Simulation summary

Calculations on the reaction Si-H* + RuO4 → Si-(RuO4·H)* on α-cristobalite SiO₂(101) slab with 4.9 Si-H terminations per nm² of surface (simulation cell cross-section 1.63 nm²) with rev-vdW-DF2//r2SCAN+rVV10 (remark: not checked against measurements) yield a reaction energy from the separated reactants to the adsorbed products of -2.73 eV.
Calculations on the reaction ZrCp(NMe2)3 → Zr(C5H5)(NMe2)2* + NMe2* (ZrCp(NMe2)3 = (cyclopentadienyl)tris(dimethylamido)zirconium) at a full inhibitor layer of aniline (bound by aniline → C6H6N* + ½ H2; 4.5 per nm²), less one molecule per cell, on bare TiN(100) (1.78 nm² cell, gas at 10 Pa) with transition-state theory on optB88-vdW//r2SCAN+rVV10 (remark: not checked against measurements; with estimated vibrations) yield a log10(net TOF / s⁻¹) at 150 °C, without competing reactions of -18.1, a log10(net TOF / s⁻¹) at 250 °C, without competing reactions of -16.0 and a log10(net TOF / s⁻¹) at 350 °C, without competing reactions of -14.6.
Calculations on the reaction LaCp3 → C15H14La* + H* (by C-H scission; LaCp3 = tris(cyclopentadienyl)lanthanum) at a full inhibitor layer of aniline (bound by aniline → C6H6N* + ½ H2; 2.7 per nm²), less one molecule per cell, on pristine W(110) (10 Pa gas pressure, 1.48 nm² cell) with transition-state theory on optB88-vdW//r2SCAN+rVV10 (remark: not checked against measurements; with estimated vibrations) yield a log10(net TOF / s⁻¹) at 150 °C, without competing reactions of 4.1, a log10(net TOF / s⁻¹) at 250 °C, without competing reactions of 4.1 and a log10(net TOF / s⁻¹) at 350 °C, without competing reactions of 4.1.
With transition-state theory on optB88-vdW//r2SCAN+rVV10, we obtain for MoO2Cl2 adsorbed on a full inhibitor layer of aniline (bound by aniline → C6H6N* + H*; 1.7 per nm²) on bare a-HfO₂ (simulation cell cross-section 1.19 nm²) (remark: not checked against measurements; one patch of a glass that a learned potential made; with estimated vibrations) an Arrhenius activation energy for molecular desorption (400 °C) of 1.37 eV, a log10 of the rate coefficient for molecular desorption in s⁻¹ at 250 °C of 3.8, a log10 of the rate coefficient for molecular desorption in s⁻¹ at 400 °C of 6.8 and a log10 of the rate coefficient for molecular desorption in s⁻¹ at 550 °C of 8.6.
Calculations on the reaction HfCp(NMe2)3 → Hf(C5H5)(NMe2)2* + NMe2* (HfCp(NMe2)3 = (cyclopentadienyl)tris(dimethylamido)hafnium) at a full inhibitor layer of (dimethylamino)dimethyl(octyl)silane (bound by SiMe2(nOct)(NMe2) → SiC12H28N* + ½ H2; 1.9 per nm²), less one molecule per cell, on pristine Ru(0001) (simulation cell cross-section 1.57 nm²) with optB88-vdW//r2SCAN+rVV10 (remark: not checked against measurements; the inhibitors move aside, over an unknown barrier; the reference layer relaxed to a lower form) yield an apparent activation energy relative to the separated reactants of 0.59 eV, an activation barrier relative to the adsorbed state of 1.96 eV, a change in transition-state energy on inhibition, inhibited minus uninhibited, most favourable site on each surface of 2.30 eV and a reaction energy from the separated reactants to the adsorbed products of 0.06 eV.
With r2SCAN+rVV10, we obtain for bis(acetylacetonato)dicarbonylruthenium adsorbed on amorphous Si3N4 with 4.3 NH2 and 4.3 NH per nm² (2.33 nm² cell) (remark: not checked against measurements; one patch of a glass that a learned potential made; the slab has a lower form) a molecular adsorption energy (negative if bound) of -1.04 eV.
Calculations on the reaction O-H* + Hf(NEtMe)4 → O-Hf(NEtMe)3* + HNEtMe (Hf(NEtMe)4 = tetrakis(ethylmethylamido)hafnium) on 2×1 reconstruction of Si(100) with one OH and one H coadsorbed on each dimer and OH at the same end of every dimer in a row (10 Pa gas pressure, 1.18 nm² cell) with transition-state theory on HSE06-D3(BJ)//r2SCAN+rVV10 (remark: r2SCAN+rVV10 missed its lab check on sticking probabilities; an upper limit; no saddle was found) yield a log10 of the reaction probability per surface collision at 250 °C of 0.0.
With r2SCAN+rVV10, we obtain for the reaction AlMe2(OiPr) → C5H12AlO* + H* (by C-H scission; AlMe2(OiPr) = isopropoxodimethylaluminium) on disordered RuO2 layer on Ru(0001), with 3.8 OH per nm² (a model of ruthenium's native oxide) (1.57 nm² cell) (remark: this method missed its lab check on barriers; a lower, reacted state exists; one patch of a glass that a learned potential made; other bonds change too; the adsorbed molecule has a nearly broken bond; the reference surface relaxed to a lower form) an activation barrier relative to the adsorbed state of 1.91 eV.
Calculations on H2 adsorbed on a full inhibitor layer of (dimethylamino)dimethyl(octyl)silane (bound by SiMe2(nOct)(NMe2) + H* → SiC10H23* + C2H7N; 2.7 per nm²) on amorphous Al₂O₃ with 7.2 OH per 100 Å² of surface (simulation cell cross-section 1.11 nm²) with r2SCAN+rVV10 (remark: this method missed its lab check on layers' densities and losses; includes a surface proton's move; one patch of a glass that a learned potential made; the slab has a lower form) yield a molecular adsorption energy (negative if bound) of -0.16 eV.
With transition-state theory on optB88-vdW//r2SCAN+rVV10, we obtain for the reaction CoCp(CO)2 → Co(C5H5)(CO)* + CO* (CoCp(CO)2 = dicarbonyl(cyclopentadienyl)cobalt) at a full inhibitor layer of butanethiol (bound by BuSH → C4H9S* + ½ H2; 6.1 per nm²) on bare Cu(111) (1.48 nm² cell, gas at 10 Pa) (remark: not checked against measurements; from a constrained structure, not a true saddle; the inhibitors move aside, over an unknown barrier; the top may be a constrained point on the way into the layer; with estimated vibrations) a log10 k_fwd (k_fwd in s⁻¹, adsorbed reactant) at 250 °C of -41.3.
Calculations on the reaction MoO2(acac)* + H2 → MoHO2* + Hacac on amorphous WO3 with 4.1 OH per nm² (a model of tungsten's native oxide), carrying the product of MoO2(acac)2 → MoO2(acac)* + acac* (simulation cell cross-section 1.46 nm²) with HSE06-D3(BJ)//r2SCAN+rVV10 (remark: not checked against measurements; a structure isn't fully relaxed; one patch of a glass that a learned potential made; the precursor's own reaction is doubtful) yield a reaction energy to the fully separated products, referenced to the separated reactants of 1.32 eV and a desorption energy of the gaseous by-product of 0.56 eV.
Calculations on an inhibitor layer of (dimethylamino)trimethylsilane (bound by SiMe3(NMe2) → SiC5H14N* + ½ H2) on clean tetragonal W₂N(001) with a β-Mo₂N-type structure (simulation cell cross-section 1.46 nm²) with r2SCAN+rVV10 (remark: this method missed its lab check on layers' densities and losses; the slab has a lower form) yield a reaction energy per added molecule from 0 to 0.7 per nm² of -2.17 eV.
With transition-state theory on HSE06-D3(BJ)//r2SCAN+rVV10, we obtain for the reaction [C4H9O3P]* + MoCl5 → Cl* + [C4H9O3P]MoCl4* at a full inhibitor layer of butylphosphonic acid (bound by BuPO3H2 → PC4H10O3* + H*; 2.8 per nm²), less one molecule per cell, on OH-terminated wz-CoO(0001), 5.7 bridge-bonded OH per nm², a model for cobalt's native oxide (10 Pa gas pressure, 1.40 nm² cell) (remark: not checked against measurements; a lower path may exist; an electron may have moved between the precursor and the surface; from a constrained structure, not a true saddle; in the adsorbed product the ligand only bridges to the surface; its electronic state is in doubt; the product can fall back, so it assumes a further step that takes 1 s; the reference layer relaxed to a lower form; the top may be a constrained point on the way into the layer; with estimated vibrations) a log10(net TOF / s⁻¹) at 250 °C, without competing reactions of -2.2, a log10(net TOF / s⁻¹) at 400 °C, without competing reactions of -0.1 and a log10(net TOF / s⁻¹) at 550 °C, without competing reactions of -2.3.
With r2SCAN+rVV10, we obtain for the reaction Hf(NMe2)4 → Hf(NMe2)3* + NMe2* (Hf(NMe2)4 = tetrakis(dimethylamido)hafnium) at a full inhibitor layer of butanethiol (bound by BuSH → C4H9S* + H*; 4.4 per nm²) on unpassivated (010)-oriented NiSi (Pnma axes, with b the smallest lattice constant) (simulation cell cross-section 1.13 nm²) (remark: not checked against measurements; from a constrained structure, not a true saddle; the slab has a lower form) an apparent activation energy relative to the separated reactants of 4.04 eV and a change in transition-state energy on inhibition, inhibited minus uninhibited, most favourable site on each surface of 6.68 eV.
Calculations on tetrakis(dimethylamido)hafnium adsorbed on a full inhibitor layer of butanethiol (bound by BuSH + OH* → C4H9S* + H2O; 5.8 per nm²), less one molecule per cell, on OH-terminated hexagonal La₂O₃(0001) at a coverage of 10.0 OH nm⁻² (simulation cell cross-section 1.20 nm²) with rev-vdW-DF2//r2SCAN+rVV10 (remark: not checked against measurements; the slab has a lower form; the surface has many forms, and lower ones may exist) yield a molecular adsorption energy (negative if bound) of -0.62 eV.
With transition-state theory on optB88-vdW//r2SCAN+rVV10, we obtain for the reaction SiMe2(NMe2)2 → SiMe2(NMe2)* + NMe2* (SiMe2(NMe2)2 = bis(dimethylamino)dimethylsilane) on distorted bare cubic TaN(100) surface (10 Pa gas pressure, 1.54 nm² cell) (remark: r2SCAN+rVV10 missed its lab check on sticking probabilities; a structure isn't fully relaxed; its electronic state is in doubt; the ideal slab's distortion is peculiar to this cell; the product can fall back, so it assumes a further step that takes 1 s) a log10(net TOF / s⁻¹) at 150 °C, without competing reactions of 1.4, a log10(net TOF / s⁻¹) at 250 °C, without competing reactions of 1.4, a log10(net TOF / s⁻¹) at 350 °C, without competing reactions of 0.7 and a log10(net TOF / s⁻¹) at 450 °C, without competing reactions of -1.6.
With transition-state theory on r2SCAN+rVV10, we obtain for the reaction Ru(EtCp)* + H2 → RuH(EtCp)* + H* (with that H on an atom that held the fragment) on amorphous Ta2O5 with 4.7 OH per nm², carrying the product of O-H* + Ru(EtCp)(NC4H4) → O-Ru(EtCp)* + pyrrole (1.27 nm² cell, gas at 10 Pa) (remark: not checked against measurements; one patch of a glass that a learned potential made; the product can fall back, so it assumes a further step that takes 1 s; the slab has a lower form; with estimated vibrations) a log10(net TOF / s⁻¹) at 150 °C, without competing reactions of -17.8, a log10(net TOF / s⁻¹) at 250 °C, without competing reactions of -16.6, a log10(net TOF / s⁻¹) at 350 °C, without competing reactions of -15.8 and a log10(net TOF / s⁻¹) at 450 °C, without competing reactions of -15.3.